DFT results

| crystal | symmetry | system | functional | result |
|---|---|---|---|---|
| monoclinic TaAlSi | P2$_{1}$/m | +1.5% equibiaxial strain in (010) | CHGNet 0.3.0 (machine-learned potential) | E$_{strain}$ 2.150 meV/atom; half-trace of the in-plane stress tensor (compression negative) 1.468 GPa |
| CrVO4-type PVO$_{4}$ | Cmcm | moments alternating up-down-up-down | SCAN | net magnetic moment μ 0.0 Bohr magnetons per atom |
| rhombohedral Sc$_{4}$AgNi$_{2}$Cd | R$\bar{3}$m | - | BEEF-vdW | theoretical E$_{g}$ 0.0 eV |
| rhombohedral Ti$_{5}$Ga$_{2}$N$_{3}$ | R$\bar{3}$m | - | mBEEF | theoretical E$_{g}$ 0.0 eV |